## one Pd atom on a free-standing h-BN sheet, one layer thick, with a 21.8° grain boundary built from 5-7 dislocation cores with N-N bonds, where it lands from below
r2SCAN+rVV10 results
Bader charge of Pd: 0.08 e
Hirshfeld moment of Pd: 0.00 μB
net spin moment: 0 μB
shortest Pd-N distance: 2.14 Å
shortest Pd-B distance: 2.29 Å